Relaxed structures from a DFT study of randomly placed Ge atoms on Al sites in Al (Fm-3m); 25.0 per 100 lattice sites

They can include metastable forms, forms that only their symmetry keeps from distorting, and reference structures, such as a clean host or a free molecule. Many lattices were held, and may come from another functional. Learned potentials proposed many of the starting structures, and made any amorphous part.

A periodic cell (156 Al and 52 Ge atoms), relaxed in PBEsol with the lattice free:
208
Lattice="3.8944 -9.9095 10.0611 4.1353 -8.043 -12.2847 14.4814 6.1812 -0.0939" pbc="T T T"
Al 18.587 -3.844 -10.363
Al 6.121 -8.002 -10.265
Al 12.413 -5.876 -10.339
Al 10.397 -3.923 -10.304
Al 14.47 -3.868 -10.33
Al 16.586 -1.873 -10.349
Ge 8.192 -5.974 -10.239
Ge 12.367 -7.914 -8.477
Al 6.13 -10.003 -8.277
Al 10.208 -9.983 -8.301
Al 8.196 -7.965 -8.267
Al 10.325 -5.923 -8.333
Al 14.453 -5.86 -8.33
Al 18.53 -5.785 -8.335
Al 8.291 -3.87 -8.326
Al 12.407 -3.89 -8.297
Al 16.492 -3.832 -8.324
Al 14.458 -1.881 -8.272
Al 16.563 0.147 -8.276
Al 4.075 -8.017 -8.232
Al 6.111 -5.981 -8.212
Ge 12.34 -9.937 -6.372
Ge 8.283 -5.814 -6.4
Al 6.121 -11.963 -6.281
Al 10.181 -11.985 -6.271
Al 8.175 -9.972 -6.303
Al 6.082 -8.029 -6.282
Al 10.261 -7.968 -6.323
Al 14.386 -7.868 -6.343
Ge 18.449 -7.779 -6.309
Ge 12.303 -5.916 -6.334
Al 16.425 -5.833 -6.329
Al 10.335 -3.885 -6.268
Al 14.433 -3.874 -6.3
Al 18.494 -3.825 -6.323
Al 12.398 -1.886 -6.258
Al 16.484 -1.836 -6.292
Al 16.53 2.135 -6.251
Al 4.08 -6.017 -6.197
Ge 8.365 -1.918 -6.186
Al 14.464 0.147 -6.245
Al 6.134 -3.999 -6.101
Ge 8.128 -7.912 -4.378
Ge 20.719 -7.755 -4.355
Al 18.501 -5.835 -4.369
Al 12.272 -11.887 -4.31
Al 16.366 -11.884 -4.327
Al 6.074 -10.015 -4.288
Ge 10.314 -9.926 -4.261
Al 14.303 -9.868 -4.312
Al 18.425 -9.827 -4.299
Al 12.31 -7.87 -4.306
Al 16.397 -7.88 -4.307
Al 10.233 -5.957 -4.281
Ge 12.308 -3.897 -4.301
Al 16.452 -3.852 -4.29
Al 14.429 -1.891 -4.286
Al 16.477 0.179 -4.266
Al 10.166 -13.898 -4.212
Al 8.173 -11.902 -4.245
Al 4.04 -8.012 -4.185
Ge 6.055 -6.04 -4.217
Ge 14.503 -5.889 -4.214
Al 8.263 -3.915 -4.197
Al 12.443 0.128 -4.21
Al 14.484 2.155 -4.179
Ge 3.937 -3.924 -4.125
Al 6.18 -1.985 -4.075
Al 10.342 -1.899 -4.146
Al 8.262 0.042 -4.088
Ge 18.45 -7.756 -2.366
Ge 16.421 -1.807 -2.382
Ge 12.286 -13.879 -2.338
Al 16.315 -13.823 -2.289
Al 14.267 -11.859 -2.271
Al 18.378 -11.8 -2.268
Ge 7.955 -9.885 -2.288
Ge 16.234 -9.907 -2.308
Al 20.468 -9.758 -2.303
Ge 18.542 -3.94 -2.349
Al 8.023 -17.928 -2.218
Al 10.101 -15.908 -2.223
Al 8.1 -13.952 -2.189
Al 6.041 -12.009 -2.201
Al 12.302 -9.854 -2.239
Al 10.066 -8.063 -2.159
Al 14.294 -7.873 -2.244
Ge 12.093 -6.056 -2.22
Ge 8.406 -5.845 -2.184
Al 16.407 -5.831 -2.212
Al 10.323 -3.857 -2.155
Al 14.283 -3.905 -2.175
Ge 12.465 -1.802 -2.219
Al 14.477 0.173 -2.163
Ge 10.127 -11.931 -2.147
Al 3.992 -5.946 -2.09
Al 1.97 -3.974 -2.055
Ge 6.197 -4.011 -2.109
Al 4.119 -1.955 -2.067
Al 8.258 -1.958 -2.124
Al 6.214 0.033 -2.069
Ge 10.257 0.105 -2.069
Ge 12.466 2.195 -2.122
Al 14.471 4.173 -2.077
Ge 5.915 -7.914 -2.014
Al 16.445 -7.912 -0.3
Ge 16.443 -3.704 -0.301
Al 8.022 -15.921 -0.189
Al 10.1 -13.887 -0.16
Ge 7.966 -11.94 -0.161
Al 12.263 -11.846 -0.237
Al 16.308 -11.826 -0.227
Ge 18.46 -9.853 -0.158
Al 14.296 -9.815 -0.18
Al 12.268 -7.856 -0.157
Al 20.462 -7.797 -0.248
Ge 14.375 -5.953 -0.223
Al 18.467 -5.803 -0.211
Al 12.389 0.147 -0.157
Al 5.994 -9.946 -0.088
Ge 10.365 -9.863 -0.069
Al 10.184 -5.926 -0.066
Al 8.171 -3.911 -0.082
Ge 12.173 -3.869 -0.125
Al 10.188 -1.889 -0.068
Al 14.36 -1.859 -0.095
Ge 16.442 0.14 -0.118
Al 10.334 2.164 -0.075
Al 14.457 2.175 -0.061
Al 12.399 4.18 -0.064
Al 3.983 -7.96 -0.024
Al 6.076 -5.905 -0.033
Ge 4.001 -3.893 -0.028
Al 2.004 -1.949 -0.006
Ge 6.104 -1.927 -0.017
Al 4.097 0.058 -0.014
Ge 8.165 0.126 -0.01
Al 6.202 2.086 -0.025
Ge 8.091 -7.865 0.069
Ge 16.42 -5.894 1.75
Al 14.289 -11.821 1.783
Al 16.313 -9.796 1.823
Al 18.421 -7.791 1.807
Al 18.43 -3.81 1.844
Al 8.016 -13.945 1.876
Al 8.084 -9.934 1.893
Al 12.292 -9.843 1.891
Al 14.285 -7.848 1.88
Al 12.33 -1.934 1.883
Al 16.393 -1.821 1.905
Ge 10.49 0.136 1.878
Al 12.375 2.229 1.929
Ge 6.014 -11.952 1.988
Ge 10.057 -11.961 1.977
Al 5.998 -7.95 1.982
Al 10.186 -7.944 1.955
Ge 12.15 -5.97 1.988
Al 4.028 -5.943 1.983
Al 8.139 -5.875 1.962
Al 1.995 -3.97 2.006
Al 6.102 -3.929 1.991
Al 10.173 -3.893 1.953
Ge 14.386 -3.802 2.028
Al 4.033 -1.912 2.024
Al 8.168 -1.93 1.96
Al 6.11 0.077 1.983
Ge 14.317 0.228 1.994
Al 14.306 -9.818 3.91
Ge 8.172 -7.916 3.925
Al 16.331 -7.776 3.873
Al 14.283 -5.844 3.943
Ge 18.42 -5.757 3.934
Al 16.405 -3.823 3.925
Al 10.27 -1.877 3.922
Al 16.408 0.237 3.927
Al 8.029 -11.866 3.965
Al 6.002 -9.864 4.01
Al 10.156 -9.913 3.957
Ge 3.903 -7.912 3.974
Al 12.208 -7.917 3.985
Al 6.089 -5.924 3.978
Al 10.171 -5.899 3.994
Al 4.032 -3.95 3.98
Al 8.139 -3.916 3.97
Al 12.227 -3.881 3.958
Al 12.313 0.16 3.971
Ge 14.315 -1.871 4.056
Al 14.266 -7.838 5.938
Al 12.247 -5.866 5.948
Al 16.297 -5.772 5.925
Al 5.933 -11.845 6.017
Al 8.067 -9.894 5.992
Al 10.154 -7.884 6.007
Al 4.007 -5.924 5.992
Al 8.133 -5.863 6.011
Al 10.22 -3.882 5.968
Al 14.297 -3.823 5.994
Al 12.21 -1.853 5.984
Al 16.355 -1.751 5.989
Ge 6.099 -7.826 6.087
Ge 18.339 -3.751 6.078
Al 8.107 -7.886 8.031
Al 12.187 -7.815 7.98
Al 10.19 -5.839 7.966
Al 14.251 -5.787 7.982
Al 16.284 -3.749 8.016
Al 6.018 -9.897 8.066
Al 3.991 -7.911 8.066

A periodic cell (156 Al and 52 Ge atoms), relaxed in PBEsol with the lattice free:
208
Lattice="3.9929 -8.1451 -12.2364 -12.1945 4.0004 -8.1791 8.1154 12.1537 -3.9905" pbc="T T T"
Ge -0.12 7.987 -24.289
Ge -2.245 3.979 -22.559
Al -0.105 5.966 -22.328
Ge -6.185 -2.1 -20.361
Al -4.21 -0.155 -20.388
Ge -0.095 3.848 -20.43
Al -4.154 3.97 -20.355
Ge -2.286 1.863 -20.301
Al 1.895 5.948 -20.319
Ge -2.11 6.032 -20.348
Al -0.061 8.051 -20.327
Al -2.074 -0.108 -18.358
Al -6.193 -4.14 -18.324
Al -8.172 -2.098 -18.325
Al 2.023 -0.051 -18.261
Al -6.192 -0.033 -18.336
Al -4.188 1.929 -18.327
Al -0.065 1.935 -18.325
Al 4.022 1.945 -18.306
Ge 2.01 3.917 -18.264
Al -2.061 4.001 -18.349
Al -4.12 6.005 -18.313
Al -2.077 8.019 -18.31
Al 1.987 8.095 -18.276
Al -0.053 10.061 -18.304
Ge -4.082 -1.999 -18.226
Ge 6.041 3.95 -18.215
Ge 0.003 6.098 -18.226
Ge 3.968 6.073 -18.241
Ge -4.22 -4.158 -16.36
Ge -2.064 1.911 -16.354
Ge -4.161 4.036 -16.359
Ge -2.15 10.061 -16.356
Al -2.125 -6.131 -16.341
Ge -0.034 -4.221 -16.339
Al -6.165 -2.061 -16.319
Al 2.009 -2.083 -16.263
Al -8.155 -0.051 -16.305
Al -0.047 -0.058 -16.287
Al -4.106 -0.038 -16.276
Al 4.011 -0.037 -16.267
Al -6.154 1.959 -16.317
Al 1.967 1.954 -16.289
Al -0.059 3.993 -16.284
Al 4.024 4.001 -16.258
Al -2.074 6.028 -16.283
Al -4.137 8.018 -16.289
Al -0.038 8.08 -16.25
Al 2.032 10.082 -16.283
Al -2.059 -2.109 -16.246
Al 6.031 1.948 -16.242
Al 8.042 4.018 -16.163
Al 1.978 6.063 -16.241
Al 6.046 6.053 -16.186
Al 4.014 8.097 -16.214
Al -0.121 -6.089 -14.257
Al -4.102 -2.028 -14.286
Al -6.171 -0.078 -14.284
Al -8.141 1.969 -14.312
Al -0.025 1.99 -14.26
Al -6.157 3.98 -14.264
Al -2.07 3.968 -14.289
Ge 2.013 4.019 -14.268
Al -4.109 5.966 -14.304
Al -0.062 6.008 -14.269
Al 4.009 6.051 -14.251
Al -6.121 8.041 -14.262
Al -2.083 8.027 -14.3
Ge 0.025 10.096 -14.321
Al 1.985 -4.105 -14.239
Ge -2.094 -4.042 -14.167
Ge 0.013 -2.029 -14.228
Al 3.985 -2.041 -14.226
Al -2.067 -0.032 -14.244
Al 6.017 -0.024 -14.19
Ge 2.045 0.064 -14.21
Ge -4.225 1.92 -14.212
Al 4.048 2.018 -14.224
Al 8.037 1.982 -14.221
Al 6.021 4.022 -14.228
Al 10.063 4.057 -14.175
Al 8.078 6.079 -14.2
Al 1.995 8.036 -14.222
Al 6.055 8.124 -14.233
Al -4.078 10.034 -14.217
Al 3.978 10.062 -14.186
Al -2.071 12.043 -14.236
Al -8.127 -0.075 -12.269
Ge -10.105 1.84 -12.342
Ge 6.039 6.123 -12.29
Ge -4.075 7.928 -12.298
Al 1.962 -6.08 -12.19
Al -0.035 -4.074 -12.21
Al 3.979 -4.071 -12.187
Al -2.081 -2.01 -12.198
Al 2.009 -2.043 -12.211
Al 6.029 -2.038 -12.186
Al -4.113 -0.048 -12.228
Al -0.03 -0.022 -12.207
Al 4.037 0.001 -12.178
Al -6.164 1.951 -12.2
Al 1.998 2.029 -12.167
Al 6.046 2.009 -12.175
Ge -2.013 2.053 -12.223
Al -8.19 3.922 -12.234
Al -4.113 4.007 -12.224
Al 0 4.034 -12.213
Al 4.043 4.032 -12.183
Ge 8.047 4.025 -12.153
Al -2.073 5.94 -12.246
Al -6.099 5.997 -12.249
Al 2.008 6.034 -12.205
Ge -0.146 7.946 -12.243
Al 3.992 8.094 -12.194
Al -6.133 10.014 -12.184
Al -1.986 10.065 -12.248
Al 1.918 10.093 -12.18
Al 10.103 6.042 -12.129
Al 8.078 8.088 -12.129
Al -4.062 12.053 -12.139
Ge -0.098 12.178 -12.133
Al -2.105 14.119 -12.136
Ge -8.101 5.975 -10.342
Ge -3.991 10.011 -10.271
Ge 2.019 -4.041 -10.159
Al -0.011 -2.063 -10.183
Al 4.028 -2.019 -10.166
Al -6.094 -0.03 -10.211
Al 1.981 -0.041 -10.209
Al 6.028 -0.012 -10.184
Al -8.169 1.95 -10.189
Al -4.036 1.988 -10.233
Al -0.045 1.988 -10.188
Al 4.026 2.023 -10.157
Al -10.245 3.949 -10.226
Al -6.127 3.975 -10.24
Al -2.034 4.027 -10.161
Al 1.97 4.025 -10.185
Al -4.065 6.016 -10.2
Al -0.027 6.022 -10.157
Al -2.018 8.032 -10.166
Al -6.102 8.067 -10.169
Al 4.003 10.073 -10.153
Ge -2.084 -0.115 -10.12
Al 6.046 4.031 -10.12
Ge 4.033 5.975 -10.119
Al 8.042 6.053 -10.135
Ge 1.99 8.042 -10.149
Al 6.017 8.029 -10.131
Al -2.058 12.118 -10.115
Al 1.989 12.128 -10.143
Al -0.03 14.119 -10.098
Ge -0.035 10.115 -10.047
Ge -5.969 2.01 -8.204
Al -2.057 1.993 -8.159
Ge 1.958 1.963 -8.184
Al -4.051 4.039 -8.159
Ge -6.063 6.028 -8.233
Ge 6.13 10.068 -8.192
Ge 4.026 12.201 -8.199
Al -2.065 -2.103 -8.143
Al 2.021 -2.013 -8.129
Al -4.102 -0.088 -8.144
Al -0.042 -0.05 -8.145
Al 4.039 -0.015 -8.147
Al 6.031 2.031 -8.138
Ge -8.211 3.892 -8.113
Al -0.036 4.019 -8.137
Al 4.008 4.007 -8.085
Al -2.019 6.03 -8.133
Al 1.985 6.012 -8.095
Al 6.064 6.044 -8.075
Ge -3.928 8.047 -8.088
Al -0.024 8.05 -8.092
Al 8.035 8.068 -8.068
Al -2.013 10.088 -8.074
Al 2.025 10.133 -8.085
Al 0.001 12.157 -8.068
Ge 3.988 8.093 -8.041
Al 1.994 -4.089 -6.172
Al -0.007 -2.07 -6.168
Al -2.07 -0.044 -6.171
Al -4.06 2.03 -6.169
Al 2.01 -0.02 -6.11
Al -0.039 1.991 -6.127
Al -2.025 4.003 -6.113
Al 1.967 4.001 -6.077
Al -6.111 4.07 -6.133
Al -0.054 6.036 -6.101
Al 4.026 6.005 -6.081
Al 1.988 8.094 -6.099
Al 4.101 10.131 -6.071
Ge 4.073 2.013 -6.041
Ge -3.996 6.066 -6.021
Ge 8.149 10.002 -5.955
Ge 6.03 7.984 -5.918
Ge 5.967 12.277 -5.942
Ge -0.03 0.015 -4.111
Al -2 1.982 -4.077
Al 1.991 2.012 -4.057
Al -0.054 4.004 -4.062
Ge 1.984 6.086 -4.121
Al 4.053 4.047 -4.044
Al 3.948 8.081 -4.049
Al 6.081 10.161 -4.018
Al 0.006 2.03 -1.977
Ge 1.932 4.132 -2.012
Al 4.005 6.053 -2.003

A periodic cell (156 Al and 52 Ge atoms), relaxed in PBEsol with the lattice free:
208
Lattice="0.0085 8.0829 12.1205 0.0025 -12.1507 8.0976 16.3953 0.0029 0.0097" pbc="T T T"
Al 0.022 0.016 0.049
Al 4.036 -0.007 0.022
Ge 6.129 -0.078 1.947
Al 4.108 -2.056 1.971
Al 0.005 -2.026 2.029
Al 8.221 -2.037 1.975
Ge 12.385 -2.02 1.979
Al 2.05 -0.01 2.049
Al 10.261 -0.007 2.023
Al 14.356 0.045 2.033
Al 2.043 -6.039 4.048
Al 4.091 -4.06 3.999
Al 0.024 -4.036 4.035
Al 8.216 -4.038 3.979
Ge 2.154 -2.091 3.958
Al 6.155 -2.071 3.994
Al 4.14 -0.009 4.011
Al 12.307 -0.001 4.042
Ge 8.213 0.052 4.037
Ge 16.345 0.059 4.03
Al 6.16 2.027 3.993
Al 10.27 2.011 4.036
Al 10.342 -6.004 4.08
Ge 14.38 -5.959 4.134
Al 12.337 -4.012 4.088
Ge 10.283 -2.091 4.099
Al 14.347 -2.014 4.058
Al 2.063 2.032 4.058
Al 14.314 2.045 4.076
Al 4.092 -6.056 6.028
Ge 8.287 -5.993 5.96
Al 6.132 -4.053 6.031
Al 4.139 -2.074 6.021
Al 8.204 -2.061 5.99
Ge 2.152 0.039 6.049
Al 6.168 -0.038 5.969
Al 10.276 -0.006 6.042
Al 4.167 2.022 6.005
Al 8.199 2.049 6.022
Al 12.257 2.02 6.044
Ge 5.997 -8.193 6.063
Al 2.012 -8.093 6.085
Al 14.419 -8.058 6.106
Al 0.042 -6.036 6.1
Al 12.359 -6.041 6.111
Al 2.077 -4.054 6.065
Al 10.312 -4.045 6.148
Ge 16.322 -2.141 6.072
Al 12.328 -2.011 6.108
Al 14.287 0.018 6.094
Al 16.384 2.015 6.068
Al 14.352 4.046 6.089
Al 10.281 -8.04 6.154
Al 14.333 -4.028 6.152
Ge 8.186 -0.075 7.943
Al 6.142 -6.038 8.035
Al 2.063 -1.988 8.047
Ge 4.293 -0.063 8.044
Al 6.181 2.011 8.034
Ge 2.056 2.084 8.025
Al 4.087 4.018 8.003
Al 8.192 4.012 8.025
Ge 12.188 3.995 8.048
Al 2.023 -10.14 8.115
Al 6.107 -10.146 8.108
Ge 10.441 -10.098 8.137
Ge 14.431 -10.062 8.129
Al 0.037 -8.072 8.125
Ge 8.085 -8.056 8.052
Ge 3.971 -8.027 8.103
Al 14.395 -6.069 8.114
Al 2.043 -6.016 8.086
Al 0.029 -4.033 8.099
Al 4.078 -4.04 8.053
Ge 8.211 -3.971 8.085
Al 12.333 -4.018 8.149
Al 6.161 -2.103 8.063
Al 10.272 -2.009 8.105
Al 14.312 -2.004 8.133
Al 12.233 0.023 8.103
Ge 16.281 -0.031 8.092
Al 10.215 1.973 8.078
Ge 14.288 2.06 8.108
Al 16.389 4.05 8.083
Al 12.381 -8.042 8.153
Ge 10.405 -6.044 8.18
Al 8.207 -10.097 10.048
Al 0.038 -10.101 10.137
Al 2.026 -8.086 10.137
Al 6.117 -8.086 10.108
Al 0.045 -6.064 10.114
Al 4.07 -6.082 10.111
Al 8.209 -6.059 10.077
Ge 14.416 -4.106 10.129
Al 2.063 -4.041 10.086
Al 0.016 -2.055 10.107
Al 4.11 -2.065 10.093
Al 8.178 -2.039 10.111
Ge 12.305 -1.978 10.134
Al 6.167 -0.049 10.111
Al 14.308 0.01 10.146
Al 4.107 1.946 10.059
Al 0.016 1.989 10.099
Al 12.311 2.006 10.129
Ge 8.171 2.051 10.05
Ge 2.092 4.043 10.144
Ge 5.954 4.05 10.068
Al 10.277 4.016 10.115
Al 14.387 4.007 10.131
Ge 8.215 5.907 10.065
Al 4.045 6.075 10.094
Ge 16.366 6.1 10.104
Ge 4.055 -10.093 10.156
Al 12.361 -10.132 10.164
Al 14.355 -8.059 10.162
Al 12.349 -6.039 10.205
Ge 6.053 -4.113 10.157
Al 10.261 -4.031 10.176
Ge 2.099 -0.066 10.157
Al 10.184 0.024 10.171
Ge 12.427 6.026 10.155
Ge 10.284 -8.095 10.273
Al 4.084 -8.088 12.139
Al 8.161 -8.1 12.115
Al 2.067 -6.065 12.134
Al 6.13 -6.119 12.14
Al 4.057 -4.091 12.136
Al 8.126 -4.081 12.122
Al 2.068 -2.099 12.108
Al 14.368 -2.069 12.135
Al 4.128 -0.047 12.1
Ge 16.284 -0.041 12.149
Al 2.045 2.006 12.104
Al 6.115 2.006 12.128
Al 4.082 4.016 12.145
Al 8.208 3.977 12.123
Al 12.366 4.039 12.128
Al 16.388 4.015 12.14
Al 6.165 6.022 12.073
Al 10.275 6.045 12.135
Al 12.328 -8.098 12.192
Ge 16.383 -8.09 12.151
Al 14.395 -6.052 12.172
Al 10.218 -6.039 12.194
Al 0.045 -4.066 12.152
Al 12.275 -4.022 12.189
Al 6.108 -2.077 12.15
Ge 10.159 -2.012 12.163
Ge 8.018 -0.038 12.21
Al 12.301 -0.017 12.202
Al 14.337 2.026 12.154
Ge 10.372 2.063 12.185
Al 2.049 6.06 12.157
Al 14.426 6.085 12.167
Ge 2.078 -0.032 14.025
Al 2.052 -8.095 14.133
Al 6.148 -8.125 14.128
Al 10.202 -8.117 14.115
Al 4.09 -6.097 14.141
Ge 12.356 -6.053 14.142
Al 6.116 -4.091 14.139
Al 0.031 -2.065 14.137
Al 4.087 -2.109 14.117
Al 4.087 2.017 14.101
Al 8.25 1.993 14.142
Al 2.044 3.996 14.103
Al 6.168 4.051 14.069
Al 0.023 -6.084 14.171
Al 8.159 -6.118 14.156
Al 2.05 -4.078 14.159
Al 14.42 -4.056 14.181
Ge 10.113 -4.046 14.242
Al 8.144 -2.066 14.188
Ge 12.494 -2.066 14.191
Al 6.032 -0.036 14.186
Al 14.375 0.013 14.199
Al 0.023 2.017 14.152
Al 12.386 2.046 14.194
Al 10.304 4.046 14.152
Al 14.398 4.046 14.158
Ge 10.299 0.054 14.326
Al 6.109 -6.11 16.135
Al 10.26 -6.079 16.15
Ge 3.952 -0.09 16.134
Ge 6.124 2.133 16.05
Al 2.058 -6.106 16.154
Al 14.381 -6.087 16.177
Al 0.009 -4.053 16.159
Al 4.061 -4.091 16.16
Al 8.096 -4.094 16.209
Al 12.33 -4.051 16.224
Al 2.045 -2.095 16.177
Al 6.083 -2.118 16.167
Al 14.427 -2.018 16.228
Ge 0.051 -0.052 16.175
Ge 8.038 -0.066 16.194
Ge 10.353 -1.955 16.324
Al 12.386 0.04 16.252
Al 2.038 -4.095 18.199
Ge 6.064 -4.109 18.236
Ge 10.18 -4.098 18.21
Al 14.391 -4.023 18.22
Al 0.059 -2.071 18.221
Al 4.038 -2.107 18.227
Al 8.218 -2.056 18.219
Al 12.421 -2.004 18.228
Al 8.21 -4.061 20.215
Al 12.344 -4.067 20.202
